DFT results

At the r2SCAN with HSE06 band edges level, interstitial Si in zinc blende GaAs (chemical potentials referenced to the elemental phases) (remark: a lower state may be missing; not checked against measurements) shows a defect formation enthalpy with the Fermi energy at midgap of 4.15 eV and an equilibrium charge state for a mid-gap Fermi level of 2 e.

At the r2SCAN with HSE06 band edges level, interstitial P in 3C-SiC in F-43m (with the pure elements as reservoirs) (remark: a lower state may be missing; not checked against measurements) shows a defect formation enthalpy with the Fermi energy at midgap of 8.04 eV and an equilibrium charge state for a mid-gap Fermi level of 2 e.

At the rev-vdW-DF2 with HSE06 band edges level, a substitutional Sb impurity at the As site in c-BAs (chemical potentials referenced to the elemental phases) (remark: not checked against measurements) shows a defect formation enthalpy with the Fermi energy at midgap of 1.35 eV and an equilibrium charge state for a mid-gap Fermi level of 0.00 e.

At the HSE06 level, interstitial F in rutile GeO2 in P42/mnm (with the pure elements as reservoirs) (remark: a lower state may be missing; not checked against measurements) shows a defect formation enthalpy with the Fermi energy at midgap of 2.75 eV, an equilibrium charge state for a mid-gap Fermi level of 1 e, a formation energy (charge +1, Fermi level at VBM) of 0.85 eV and a formation energy (charge -1, Fermi level at VBM) of 5.92 eV.

At the r2SCAN with HSE06 band edges level, interstitial Mg in α-Si3N4 (chemical potentials referenced to the elemental phases) (remark: a lower state may be missing; not checked against measurements) shows a defect formation enthalpy with the Fermi energy at midgap of 1.37 eV and an equilibrium charge state for a mid-gap Fermi level of 2 e.

At the r2SCAN+rVV10 with HSE06 band edges level, a substitutional Ru impurity at the W site in tungstenite (WS2) in P6_3/mmc (chemical potentials referenced to the elemental phases) (remark: not checked against measurements) shows a defect formation enthalpy with the Fermi energy at midgap of 2.92 eV and an equilibrium charge state for a mid-gap Fermi level of 0.00 e.

According to rev-vdW-DF2 with HSE06 band edges, a substitutional Ge impurity at the Dy site in Dy2O3 in Ia-3 (site 8a, first shell 6 × O at 2.28 Å on average, μi = μi(elemental)) (remark: the guest's 4f shell is frozen; not checked against measurements) has a defect formation enthalpy with the Fermi energy at midgap of 5.49 eV and an equilibrium charge state for a mid-gap Fermi level of 1 e.

At the rev-vdW-DF2 with HSE06 band edges level, interstitial Ti in alpha-SnO in P4/nmm (chemical potentials referenced to the elemental phases) (remark: an unsure finite-size correction; a lower state may be missing; not checked against measurements) shows a defect formation enthalpy with the Fermi energy at midgap of 0.39 eV and an equilibrium charge state for a mid-gap Fermi level of 1 e.

At the rev-vdW-DF2 with HSE06 band edges level, a substitutional Hf impurity at the W site in 2H-WSe2 (chemical potentials referenced to the elemental phases) (remark: not checked against measurements) shows a defect formation enthalpy with the Fermi energy at midgap of -1.30 eV and an equilibrium charge state for a mid-gap Fermi level of -2 e.

According to r2SCAN+rVV10 with HSE06 band edges, Al on In's site in zinc-blende InP in F-43m (with the pure elements as reservoirs) (remark: not checked against measurements) has a defect formation enthalpy with the Fermi energy at midgap of -0.65 eV and an equilibrium charge state for a mid-gap Fermi level of 0.00 e.

At the rev-vdW-DF2 with HSE06 band edges level, a substitutional Li impurity at the Cd site in zinc blende CdS in F-43m (chemical potentials referenced to the elemental phases) (remark: not checked against measurements) shows a defect formation enthalpy with the Fermi energy at midgap of -0.34 eV and an equilibrium charge state for a mid-gap Fermi level of -1 e.

At the r2SCAN with HSE06 band edges level, Cl on O's site in rutile TiO2 in P42/mnm (with the pure elements as reservoirs) (remark: not converged with the cell's size; not checked against measurements) shows a defect formation enthalpy with the Fermi energy at midgap of 2.50 eV and an equilibrium charge state for a mid-gap Fermi level of 1 e.

At the rev-vdW-DF2 with HSE06 band edges level, interstitial W in zinc blende ZnSe (chemical potentials referenced to the elemental phases) (remark: a lower state may be missing; not checked against measurements) shows a defect formation enthalpy with the Fermi energy at midgap of 5.32 eV and an equilibrium charge state for a mid-gap Fermi level of 2 e.

At the rev-vdW-DF2 with HSE06 band edges level, a substitutional Mg impurity at the Zr site in tetragonal ZrO2 (chemical potentials referenced to the elemental phases) (remark: not checked against measurements) shows a defect formation enthalpy with the Fermi energy at midgap of 3.83 eV and an equilibrium charge state for a mid-gap Fermi level of -2 e.

According to r2SCAN with HSE06 band edges, a substitutional Al impurity at the Hf site in HfZrO4 in P2_1 (ordered alloy, chemical potentials referenced to the elemental phases) (remark: not checked against measurements) has a defect formation enthalpy with the Fermi energy at midgap of 3.48 eV and an equilibrium charge state for a mid-gap Fermi level of -1 e.

According to rev-vdW-DF2 with HSE06 band edges, interstitial Ru in InAl7N8 in Cm (an ordered alloy, with the pure elements as reservoirs) (remark: a lower state may be missing; an unsure finite-size correction; not converged with the cell's size; not checked against measurements) has a defect formation enthalpy with the Fermi energy at midgap of 6.21 eV and an equilibrium charge state for a mid-gap Fermi level of 2 e.